Computed values

[r²SCAN+rVV10//rev-vdW-DF2] Ir(CH2CHCH2)(CO)3* dissociation into Ir(CO)3* and CH2CHCH2* on Ir(211) with 7.7 preadsorbed NH per nm², 1.82 nm² cell (remark: the same calculation in rev-vdW-DF2 missed its lab check on clean surfaces' barriers; an adsorbed state may be short-lived; it may split as it lands; the barrier may be far too high, as the path may not begin at the reactant's lowest pose): intrinsic activation energy of the surface step, from the adsorbed reactant = 1.05 eV
[rev-vdW-DF2] reaction Ru(Me-amd)2(CO)2* → Ru(CH3NC(CH3)NCH2)(Me-amd)(CO)2* + H* on Ru(0001), Me-amd: N,N'-dimethylacetamidinate (remark: this method missed its lab check): intrinsic activation energy of the surface step, from the adsorbed reactant = 0.41 eV, transition-state energy referenced to the vapour-phase reactant = -4.31 eV
[RPBE//rev-vdW-DF2] CCHCCCHCHCC* → CHCCCHCHCC* + C* on Rh(100) (remark: close to its periodic image, so may depend on the cell's size): intrinsic activation energy of the surface step, from the adsorbed reactant = 1.28 eV